Calculated properties

amorphous phase of Mo$_{45}$Si$_{30}$N$_{25}$, quenched from the melt
functional: DFT (PBEsol)
remark: a learned potential made the glass
typical d$_{NN}$(N–N): 2.65 Å
typical nearest-neighbor distance d$_{NN}$ from N sites to Si atoms: 1.78 Å
typical nearest-neighbor distance d$_{NN}$ from N sites to Mo atoms: 2.04 Å
typical d$_{NN}$(Si–Si): 2.51 Å
typical nearest-neighbor distance d$_{NN}$ from Si sites to Mo atoms: 2.49 Å
typical d$_{NN}$(Mo–Mo): 2.71 Å

bare Ag(111) facet, reaction H2O → OH* + H* (dissociative adsorption), cell cross-section 1.15 nm² parallel to the surface
functional: rev-vdW-DF2//r2SCAN+rVV10
remark: r2SCAN+rVV10 missed its lab check on barriers
forward reaction barrier from the adsorbed state: 1.68 eV
E$_{TS}$ relative to separated reactants: 1.44 eV
energy barrier of the reverse step: 0.35 eV
E$_{a}$,overall (largest energy increase from any state to a later one): 1.68 eV

the reaction CHCCHO* → CHCCO* + H* on Rh(100)
functional: harmonic transition-state theory on rev-vdW-DF2
remark: this method missed its lab check on barriers
lg(k$_{fwd}$/s⁻¹) at 200 °C: 5.9
lg(k$_{fwd}$/s⁻¹) at 300 °C: 7.3
lg(k$_{fwd}$/s⁻¹) at 400 °C: 8.4
log10 k$_{b}$ (s⁻¹ per site, unit coverages) at 300 °C: 5.0
log10 of the reactive sticking probability at 300 °C: 0.0

a free-standing (112) film of 8 cation layers cut from tetragonal (P42/nmc) HfO2, indexed on a 3.6 × 3.6 × 5.2 Å cell, at +3% biaxial strain, bare
functional: r2SCAN+rVV10
remark: not checked against measurements; it may have no barrier to the lower form; only metastable
surface energy γ (mean of both faces, relative to the equally strained crystal): 2.0 J m⁻²
energy with respect to strain-free monoclinic bulk (P21/c): 767.4 meV per cation
excess energy over the most stable geometry identified for the same slab: 82 meV per cation

amorphous SiO$_{2}$ (OH/Si = 1/6, modeled as Si$_{36}$O$_{75}$H$_{6}$), reaction Si-O + HBr → Si-Br + H-O of one molecule with one Si-O bond, for one 1.61 Å Si–O bond selected for low product energy, attacked Si coordinated by 4 O, leaving O by 2 Si, Si–O–Si angle 141°
functional: r2SCAN+rVV10
remark: the glass is a bond-switching model; rough, as the saddle's unstable mode wasn't resolved
ZPE correction to the TS energy (relative to the gas-phase molecule and the empty glass): 0.08 eV

gas-phase reaction MoO2Br2 + Si(NH2)4 → MoO2(NH2)Br + SiBr(NH2)3, second reactant: a molecular model of an amino group; surface modeled: silicon nitride
functional: transition-state theory with Eckart tunneling on ωB97M-V//ωB97X-D3(BJ) (ωB97X-V for some structures)
remark: not checked against measurements; the pair has a much lower bound form, so the molecule may stay on the site instead; another of the model's groups binds in the highest saddle, which may lie too low; a lower saddle may exist; overstated, as the saddle lies below the reactants
log10 of the fraction of collisions leading to reaction at 100 °C (high-pressure limit): -6.1
log10 of the fraction of collisions leading to reaction at 200 °C (high-pressure limit): -6.4
log10 of the fraction of collisions leading to reaction at 300 °C (high-pressure limit): -6.5
log10 of the fraction of collisions leading to reaction at 400 °C (high-pressure limit): -6.6

NO adsorbed on Ir(100)
functional: detailed balance with unit sticking on optB88-vdW//rev-vdW-DF2
remark: the same calculation in rev-vdW-DF2 missed its lab check on binding energies
log10 k$_{des}$ (s⁻¹) at 200 °C: -9.8
log10 k$_{des}$ (s⁻¹) at 300 °C: -5.2
log10 k$_{des}$ (s⁻¹) at 400 °C: -2.0

wurtzite ZnO(10$\bar{1}$0) surface, hydroxylated to 3.0 terminal OH nm⁻² and 3.0 bridging OH nm⁻², with 3.0 H$_{2}$O nm⁻², reaction O-H* + BCl3 → O-BCl2* + HCl (first ligand exchange), cell cross-section 1.34 nm² parallel to the surface
functional: RPBE//r2SCAN+rVV10
remark: not checked against measurements
reaction energy from separated reactants to separated products, best site found: -0.11 eV

monoclinic zirconia, Mn dopant on a Zr site, charge +2, spin 1/2, about C1 symmetry, nucleus: O with 3 Zr at 2.16 to 2.23 Å, 2.96 Å from the atom with the most spin
functional: HSE06 hybrid DFT
remark: the ground state is unsure; may be spin-contaminated
atomic p spin population ρ$_{p}$ (PAW sphere): -0.653 electrons

α-quartz silica in P3$_{2}$21, Zr dopant on a Si site paired with an interstitial H atom, total magnetic moment 1 μB for q = 0 and 0 μB for q = -1, metastable configuration at q = 0
functional: DD-r2SCAN
remark: one charge is never the lowest (negative U)
charge-state transition level (-/0) referenced to the VBM: 5.82 eV
charge-state transition level (-/0) under the CBM: 4.76 eV

I abstraction from adsorbed SiI$_{2}$N(C(CH$_{3}$)(NCH(CH$_{3}$)$_{2}$))(CH(CH$_{3}$)$_{2}$) to give adsorbed SiIN(C(CH$_{3}$)(NCH(CH$_{3}$)$_{2}$))(CH(CH$_{3}$)$_{2}$) and adsorbed I on the Ni/Si-terminated NiSi(010) surface (axes b < a < c)
functional: rev-vdW-DF2
remark: not checked against measurements
reaction energy at infinite separation of the adsorbed species: -0.74 eV

a 3-atom Sb cluster on hydroxylated α-Al2O3(0001), with 15.3 bridging OH per nm², unreacted with the surface
functional: rev-vdW-DF2
remark: the same calculation in r2SCAN+rVV10 missed its lab check; the flat form isn't level
ΔE(upright or heaped − flat-lying): 0.49 eV

IGZO, O recoil, layered Ga/Zn-ordered structure (b < a < c), PKA bonded to 2 Ga and 2 Zn, 182-atom supercell at 0 K, recoil along [0.54 1 0.46], 52° from aiming at a bonded neighbour, passing 1.1 Å from the In atom 4.6 Å ahead, one trajectory after a 14.3 eV recoil
functional: r2SCAN molecular dynamics
remark: may be off, as a trajectory didn't conserve energy well
minimum In–In pair separation r$_{min}$ attained in the simulation box: 3.12 Å
d$_{min}$(In–O) reached in the cell: 1.80 Å
d$_{min}$(In–Zn) reached in the cell: 3.33 Å
minimum O–O pair separation r$_{min}$ attained in the simulation box: 1.36 Å
d$_{min}$(O–Zn) reached in the cell: 1.73 Å
minimum Zn–Zn pair separation r$_{min}$ attained in the simulation box: 2.63 Å

Ru(0001), with a full layer of H in fcc hollows, N atom (in C8H22N2Si; bonded to 2 H, C and Si) of reacted SiH2(NHtBu)2 (turned into C8H23N2Si (with H from the slab, on Ru)), coverage 0.63 per nm²
functional: RPBE ΔSCF on r2SCAN+rVV10 geometries
remark: not checked against measurements; other products may be lower
core-level N 1s binding-energy shift (relative to N bonded to H, C and Si in gaseous SiH2(NHtBu)2, after adding the adsorbate-free surface's work function): 2.21 eV

clean GaN(10$\bar{1}$0) slab, C atom (bonded to 3 H and N; one of 8 alike) of intact adsorbed Sn(NMe2)4, areal coverage of 1.01 per square nanometer
functional: r2SCAN ΔSCF on r2SCAN+rVV10 geometries
remark: its lab check passed, but had no case like this
C 1s BE (vs. E$_{vac}$ of the adsorbate-free surface, one-point calibration to experiment): 290.86 eV

interstitial hydrogen close to the interface of SiO$_{2}$ with the (001) face of silicon (model 2), depth 0.1 Å in Si (interface 1), bonded to 2 Si in charge state +1 and to 1 Si in charge state -1
functional: r2SCAN meta-GGA
remark: one site in one model; includes a wider rearrangement of the stack; its rebonding leaves an atom further out short of a bond; its depth differs with its charge; the same calculation in HSE06 missed its lab check
spacing of the (q/q−1) and (q+1/q) charge transition levels, U_eff = ε(q/q−1) − ε(q+1/q), at q = 0: -0.15 eV

monoclinic gallium oxide, P dopant on an O site, 4-coordinate O site, mean O–Ga bond length 2.01 Å, spin-only moments 0 μB (charge +5) and 1 μB (charge +4)
functional: HSE06 hybrid DFT
remark: it has rearranged away from the named sites; the same atoms are lower as another defect; one charge is never the lowest (negative U); an unsure charge correction; such values missed their lab check
lattice relaxation energy in charge state +5, starting from the relaxed structure of charge state +4: 2.32 eV
Huang–Rhys factor in charge state +5, starting from the geometry of charge state +4: 40
effective phonon frequency ħΩ for charge state +5 in the +5/+4 configuration coordinate diagram: 56 meV
effective phonon frequency ħΩ for charge state +4 in the +5/+4 configuration coordinate diagram: 34 meV

H-passivated 4H-SiC(000$\bar{1}$), one H per surface C, after H→Br exchange of 6.1 atoms per nm², simulation cell with a 0.98 nm² cross-section parallel to the surface
functional: r2SCAN+rVV10
remark: from a provisional projection; on the hexagonally stacked one of this polytype's two terraces
mean Br-C ICOHP for added Br bonded to 1 C: -5.82 eV
mean BO(Br–C) by ICOBI, added Br bonded to 1 C: 0.92

amorphous multicomponent oxide with In, Ga and Zn cations in a mole ratio of 1:3:2, In atom (bonded to 5 O; 3.60 Å from the defect) at interstitial H (charge +1; as a hydroxyl; nearest metals Ga at 2.5 Å, Ga at 2.5 Å, Ga at 3.3 Å, Zn at 3.4 Å and Ga at 3.5 Å)
functional: r2SCAN meta-GGA
remark: not checked against measurements; a learned potential made the glass; without the cell's charged background, about 0.2 eV higher per unit of positive charge; with the core hole its sign may differ
initial-state chemical shift of the In 1s binding energy from its mean in the defect-free film: 0.55 eV
initial-state indium 1s core-electron binding energy minus that of the same atom without the defect: 0.11 eV

bare Si(100), with buckled dimers (p(2×2)), Ti atom (in C6H18N3Ti; bonded to 3 N, and to Si of the surface) of the adsorbed product of the step Ti(NMe2)4 → Ti(NMe2)3* + NMe2*, coverage 0.85 per nm²
functional: r2SCAN+rVV10
remark: the product may have lower forms
distance from Ti to its nearest bonded N neighbour: 1.88 Å
length of the longest titanium–nitrogen bond: 2.16 Å
Ti–Si bond length to the surface: 2.57 Å
z − z(top heavy atom of the adsorbate-free surface): 1.5 Å

rutile germanium dioxide, O monovacancy paired with an interstitial H atom, charge +1, C2v symmetry, local vibrational mode: the highest of 3
functional: r2SCAN meta-GGA
remark: the H fills the vacancy
wave number within the harmonic approximation: 1302 1/cm
harmonic frequency with the defect's H replaced by D: 955 1/cm

fluorinated In$_{2}$O$_{3}$(111) surface of the bixbyite phase at a F coverage of 3.4 nm⁻², reaction In* + PEt3(g) → In(PEt3)* at a top In atom (originally bonded to 3 O and 3 F), simulation cell with a 1.78 nm² cross-section parallel to the surface
functional: ωB97M-V//r2SCAN+rVV10
remark: not checked against measurements; a state may be metastable
energy of reaction for ligand uptake: -1.31 eV

gaseous V(O)Me3, name: trimethyloxovanadium
functional: binary-encounter-Bethe (BEB) theory on Hartree-Fock orbitals with an ωB97M-V threshold
remark: not checked against measurements
electron-impact ionisation rate coefficient for Maxwellian electrons at kT = 2 eV: 2.2e-16 m³/s
electron-impact ionisation rate coefficient for Maxwellian electrons at kT = 3 eV: 2.1e-15 m³/s
electron-impact ionisation rate coefficient for Maxwellian electrons at kT = 5 eV: 1.5e-14 m³/s

Ru(Me-amd)2(CO)2 adsorbed on Al-terminated RuAl(100) precovered with 4.3 C2H5 per nm², 1.61 nm² cell, Me-amd: N,N'-dimethylacetamidinate
functional: r2SCAN+rVV10//rev-vdW-DF2
remark: the same calculation in rev-vdW-DF2 missed its lab check on clean surfaces; it binds differently on the clean surface
change in E$_{ads}$ with respect to the pristine surface (positive = less strongly bound): 1.09 eV

(0001)-oriented β-Si$_{3}$N$_{4}$ with 6.0 NH$_{2}$ and 6.0 NH surface species per nm², band of the antisymmetric N-H stretch of weakly hydrogen-bonded NH2 bonded to Si (4 modes per cell) at the reacting site before the step N-H* + HfCl4 → N-HfCl3* + HCl, cell covering 1.5 square nanometres
functional: DFT (PBEsol)
remark: such values missed their lab check in r2SCAN+rVV10
harmonic vibrational frequency (intensity-weighted average): 3509 1/cm

amorphous multicomponent oxide with In, Ga and Zn cations in a mole ratio of 2:3:1, O atom (bonded to 2 In and 1 Ga at 1.81 to 2.10 Å), defect-free, melt-quenched sample 3
functional: r2SCAN with semicore states
remark: such values missed their lab check; a learned potential made the glass
electric quadrupole coupling constant C_Q of the O-17 nucleus: 5.65 MHz

[Ge(C$_{6}$H$_{5}$O)(OH)$_{4}$]⁻ in aqueous solution, trigonal bipyramidal, singlet, ligand bound by 1 phenolic O; ligand, in any protonation state: phenolate
functional: ωB97M-V/SMD//B3LYP-D4 with no outer waters
HOMO energy: -8.109 eV
LUMO eigenvalue (state may have diffuse character): 0.764 eV
Gibbs energy of solvation in a continuum solvent: -264.8 kJ/mol
dipole moment about the center of mass: 6.35 D

arsenic vacancy near the HfO$_{2}$/GaAs(110) interface, distance into GaAs from interface 1 of 5.0 Å, interface 1 being the upper (110) face of GaAs against HfO$_{2}$, neighbours 4 Ga
functional: r2SCAN meta-GGA
remark: one site in one model; shallow levels aren't counted; the defect moves or rebonds away from this site
most stable defect charge state with the Fermi energy at the valence-band maximum of GaAs: 1 e
stable charge state at the CBM of GaAs: -3 e

chlorine-doped Ga$_{2}$O$_{3}$ in the α (R-3c) phase (Cl on 2.08% of O sites, 1.3×10²¹ Cl atoms per cm³), non-SOC calculation, ordered array of neutral impurities, host at its undoped r2SCAN lattice constants
functional: TASK on r2SCAN geometries
remark: the same calculation in HSE06 missed its lab check
rigid-band optical mass m*$_{opt}$ along c of the undoped crystal at matched electron density: 0.465 m0
optical effective mass perpendicular to the c axis (undoped host, rigid bands, same electron concentration): 0.438 m0

amorphous In-Ga-Zn oxide (In:Ga:Zn = 2:1:3), Zn atom (bonded to 4 O; to 5 O without the defect; 3.99 Å from the defect) at an O vacancy holding two H (charge +2; as one H on metal and a hydroxyl; the missing O was bonded to 1 Ga and 3 Zn; nearest metals Zn at 1.9 Å, Zn at 2.0 Å, Zn at 2.3 Å, Ga at 3.1 Å and Zn at 3.4 Å)
functional: r2SCAN meta-GGA
remark: not checked against measurements; a learned potential made the glass; without the cell's charged background, about 0.2 eV higher per unit of positive charge; with the core hole its sign may differ
initial-state chemical shift of the Zn 1s binding energy from its mean in the defect-free film: 0.10 eV
initial-state zinc 1s core-electron binding energy minus that of the same atom without the defect: 0.38 eV

amorphous ternary oxide containing indium and zinc in a mole ratio of 1 to 1, Zn atom (bonded to 4 O; 3.85 Å from the defect) at an O vacancy with one H 2.3 Å away (charge -1; as H on metal; the missing O was bonded to 1 In and 3 Zn; the metals nearest to the vacant site are In at 1.5 Å, Zn at 1.7 Å, Zn at 1.9 Å, Zn at 2.4 Å and Zn at 3.4 Å)
functional: LAK on r2SCAN geometries
remark: such values missed their lab check; a learned potential made the glass; it may ionize in a larger cell; metals trap two of the electrons, and in HSE06 such forms are almost never as stable as charge +1
zinc-67 quadrupolar coupling C_Q: -19.6 MHz

As replacing Ga near the interface between an Al$_{2}$O$_{3}$ overlayer and cation-terminated In$_{0.5}$Ga$_{0.5}$As(001), 0.6 Å into the In$_{0.5}$Ga$_{0.5}$As from interface 1, the upper cation-terminated (001) face of In$_{0.5}$Ga$_{0.5}$As against Al$_{2}$O$_{3}$, site bonded to 2 As + 2 O
functional: r2SCAN meta-GGA
remark: one site in one model; not converged with the cell's size; the same calculation in HSE06 missed its lab check
ε(+2/0) − E$_{VBM}$, In$_{0.5}$Ga$_{0.5}$As: 0.10 eV